DFT results

## MnIrGe (space group Pnma, #62)
GGA-PBE results
lattice constant a: 6.090 Å
lattice constant b: 3.968 Å
lattice constant c: 7.486 Å

## YSbTe₄ (space group P-6m2, #187), pressure: 3 GPa
GGA-PBE results
lattice constant a: 4.200 Å
lattice constant c: 12.26 Å
density: 6.391 g/cm³
mean distance to the nearest neighbour: 3.042 Å
shortest distance from Te to its first shell of neighbours: 3.007 Å
longest distance from Te to its first shell of neighbours: 3.077 Å

## Zn₅S₃Se₂ (space group R3m, #160), uniaxially strained by +2.4% along [1-100]
LDA results
lattice constant a: 3.885 Å
lattice constant c: 46.77 Å
density: 4.814 g/cm³
mean distance to the nearest neighbour: 2.331 Å
shortest distance from Se to its first shell of neighbours: 2.385 Å
longest distance from Se to its first shell of neighbours: 2.417 Å

## Sc₂InGaO₆ (space group P-3m1, #164), uniaxially strained by +1.5% along [0001]
GGA-PBE results
lattice constant a: 3.394 Å
lattice constant c: 12.78 Å
density: 4.825 g/cm³
mean distance to the nearest neighbour: 2.095 Å
shortest distance from In to its first shell of neighbours: 2.246 Å
longest distance from In to its first shell of neighbours: 2.246 Å

## CuGaTi2O6 (space group P4/mmm)
GGA-PBE results
lattice constant a: 3.862 Å
lattice constant c: 7.632 Å
density: 4.742 g/cm³
mean distance to the nearest neighbour: 2.069 Å

## GeSiCSn (space group Cm, #8), uniaxially strained by +1% along [001]
GGA-PBE results
lattice constant a: 13.55 Å
lattice constant b: 3.148 Å
lattice constant c: 7.310 Å
density: 5.072 g/cm³
mean distance to the nearest neighbour: 2.108 Å
shortest distance from Si to its first shell of neighbours: 1.813 Å

## CuIn₂Sn₂ (space group I4/mmm, #139)
GGA-PBEsol results
lattice constant a: 3.149 Å
lattice constant c: 23.00 Å
density: 7.725 g/cm³
mean distance to the nearest neighbour: 2.971 Å

## CoNi3B2 (space group Fmm2), -0.75% biaxial strain in the (001) plane
GGA-PBE results
lattice constant a: 4.204 Å
lattice constant b: 6.985 Å
lattice constant c: 7.085 Å
density: 8.194 g/cm³
mean distance to the nearest neighbour: 2.116 Å
shortest distance from B to its first shell of neighbours: 2.102 Å